DFT results

At the r2SCAN+rVV10 level, Sc(OH)2Br [Cc] shows a density ρ of 3.20 g/cc, a signed distance to the hull of all other phases (positive above) of 34 meV atom⁻¹ and a cohesive energy E_c of 4.74 eV/atom.

At the r²SCAN level, Be₂EuO₇Si₂ [C2] shows a density ρ of 4.38 g/cc, a signed distance to the hull of all other phases (positive above) of 7 meV atom⁻¹ and a cohesive energy E_c of 6.34 eV/atom.

According to r²SCAN, BaMn₂Si₂ [I4/mmm] has a density ρ of 4.86 g/cc, a signed distance to the hull of all other phases (positive above) of 31 meV atom⁻¹, a cohesive energy E_c of 3.96 eV/atom and a density of states at the Fermi energy of 0.20 per eV per atom.

At the PBE level, Be₁₂Cu₅Y₂ [Cm] shows a density ρ of 4.72 g/cc, a signed distance to the hull of all other phases (positive above) of 36 meV atom⁻¹, a cohesive energy E_c of 3.88 eV/atom and a density of states at the Fermi energy of 0.27 per eV per atom.

At the r2SCAN+rVV10 level, La₂O₆Te [P2₁] (no spin) shows a density ρ of 6.14 g/cc and a cohesive energy E_c of 5.88 eV/atom.

At the r²SCAN level, ordered Rb₀.₇₅Li₀.₂₅Sn [P2₁] shows a density ρ of 3.65 g/cc, a signed distance to the hull of all other phases (positive above) of 9 meV atom⁻¹ and a cohesive energy E_c of 2.48 eV/atom.

According to PBE, AsBaBeH [P4/nmm] (no spin) has a density ρ of 4.76 g/cc and a cohesive energy E_c of 3.30 eV/atom.

According to r2SCAN+U, CdF₆Fe [P1̄] has a density ρ of 4.35 g/cc and a signed distance to the hull of all other phases (positive above) of 14 meV atom⁻¹.

According to r2SCAN+rVV10, AuO₂Sc [P6₃/mmc] has a density ρ of 8.33 g/cc and a cohesive energy E_c of 5.89 eV/atom.

According to PBE, Be₃HfRu₂ [P6/mmm] has a density ρ of 8.81 g/cc, a cohesive energy E_c of 5.46 eV/atom and a density of states at the Fermi energy of 0.73 per eV per atom.

According to r2SCAN+rVV10, MoSeCl3 [C2/m] has a density ρ of 3.98 g/cc, a signed distance to the hull of all other phases (positive above) of 39 meV atom⁻¹ and a cohesive energy E_c of 3.51 eV/atom.

In experiments on K2SO4 (Pnma), the density is 2.662 g/cm³ (specific gravity). At the r²SCAN level, K2SO4 [P63mc] shows a density ρ of 2.46 g/cc, a signed distance to the hull of all other phases (positive above) of 43 meV atom⁻¹ and a cohesive energy E_c of 4.29 eV/atom.

According to PBE, GdKS₂ [R3̄m] has a density ρ of 4.03 g/cc, a signed distance to the hull of all other phases (positive above) of -183 meV atom⁻¹ and a cohesive energy E_c of 4.57 eV/atom.

At the r²SCAN level, Be₅Hf₄Re₃ [P6₃/mmc] shows a density ρ of 12.35 g/cc, a signed distance to the hull of all other phases (positive above) of 125 meV atom⁻¹, a cohesive energy E_c of 5.82 eV/atom and a density of states at the Fermi energy of 0.58 per eV per atom.

Experimentally, O4TaY (phase not stated) has a density of 7.5 g/cm³ (Nb-activated phosphor). At the r²SCAN level, M-type O₄TaY shows a density ρ of 7.53 g/cc, a signed distance to the hull of all other phases (positive above) of -62 meV atom⁻¹ and a cohesive energy E_c of 7.47 eV/atom.

According to r2SCAN+U, F₄FeNa₂ [Pbam] has a density ρ of 3.43 g/cc and a signed distance to the hull of all other phases (positive above) of -9 meV atom⁻¹.